{"compound": "a free-standing (001) film of 4 cation layers cut from polar orthorhombic (Pca21) Hf0.5Zr0.5O2", "system": "polar axis c, Hf and Zr in alternate planes, with 2 × (O replaced by 2 F) on each face per 26 Å² cell, faces named by its polarization as cut", "method": "r2SCAN+rVV10", "remark": "not checked against measurements; the film left that phase as it relaxed, and what it became depends on the search", "surface excess stress per side of the slab, parallel to the 5.04 Å cell axis (negative if compressive) [N/m]": -2.98, "excess stress per surface transverse to the 5.04 Å cell edge (positive values tensile) [N/m]": -3.83, "excess shear stress per face along the 5.04 Å cell edge (absolute value) [N/m]": 0.01}
{"compound": "substrate-free HfO2 film 6 cation layers thick, cut parallel to the (110) plane of the tetragonal P42/nmc crystal", "system": "indexing cell 3.6 Å × 3.6 Å × 5.2 Å, O-to-NH substitution density of 1 per 26 Å² per side", "method": "r2SCAN+rVV10", "remark": "not checked against measurements; the film left that phase as it relaxed, and what it became depends on the search", "surface excess stress per side of the slab, parallel to the 5.04 Å cell axis (negative if compressive) [N/m]": 3.86, "excess stress per surface transverse to the 5.04 Å cell edge (positive values tensile) [N/m]": 7.64, "excess shear stress per face along the 5.04 Å cell edge (absolute value) [N/m]": 5.71}